Simulation summary

When Ge₂CN₄ (space group Pc) is calculated with r²SCAN, the magnetic moment per atom is 0.00 Bohr magnetons per atom.